Calculated properties

| Crystal | Symmetry | Case | Method | Remark | Result |
|---|---|---|---|---|---|
| aluminum-doped 4H-SiC (P6_3mc) containing 1.3×10²¹ cm⁻³ of substitutional Al_C (2.78% of that sublattice) | - | periodically repeated neutral dopants, k site coordinated by 4 Si, r2SCAN lattice constants of the pristine host, site symmetry 3m, no SOC | LAK on r²SCAN geometries | not checked against measurements; another form is close in energy, and other methods may prefer it | energy shift of the lowest minority-spin split CBM level relative to the undoped host 0.030 eV; spectral weight of the lowest component of the split conduction band minimum in the minority-spin channel 57 %; dopant-induced shift ΔE of the second-lowest sublevel of the minority-spin conduction-band edge 0.140 eV; minority-spin spectral weight of the second-lowest level of the split conduction band edge 37 % |
| RhSi | Pnma | Ni on Rh's site | RPBE | not checked against measurements | E_f − E_f,min for Ni sites, Rh-rich limit bounded by zero native defect formation energy 1.22 eV; E_f − E_f,min for Ni sites, Si-rich limit bounded by zero native defect formation energy 0.00 eV; formation energy relative to the most stable Ni site, at the midpoint of the chemical potential range 0.00 eV |
| gas-phase reaction ZnH(hmds) → Zn + SiMe3(NHSiMe3) | - | hmds: bis(trimethylsilyl)amido | ωB97M-V//PBE0-D3(BJ) | not checked against measurements; spin-contaminated | enthalpy of activation, ΔH‡, at T = 298 K for one step 296.5 kJ/mol; single-step Gibbs free energy barrier at 298 K and 1 bar 295 kJ/mol; single-step Gibbs free energy barrier at 500 K and 1 bar 294 kJ/mol; single-step Gibbs free energy barrier at 700 K and 1 bar 293 kJ/mol |
| initially clean a-HfO2 after O → 2 F exchange at 7.5 O sites per nm² | - | 1.20 nm² surface cell | r²SCAN+rVV10 | a rebuilt layer, which a real surface needn't reach; one patch of a glass that a learned potential made; the slab may be too thin | pre-modification mean Bader charge of surface Hf that becomes bonded to 1 added F 2.70 e; post-modification mean Bader charge of surface Hf bound to 1 added F 2.72 e; initial mean bond distance to back-bonded O neighbours, intact bonds, for surface Hf that takes up 1 added F 2.145 Å; final mean length of surviving Hf–O back bonds at surface Hf coordinated by 1 added F 2.118 Å |